{"formula": "3R-indium monoselenide", "case": "hydrogen incorporated on the selenium sublattice (H_{Se}), 3a site, CN = 3 (In), d_avg = 2.65 Å", "xc": "DFT-HSE06", "distance from the H atom to its nearest neighbour, In (charge +1) [Å]": 2.03, "displacement of the H atom from the lattice site (charge +1) [Å]": 1.02}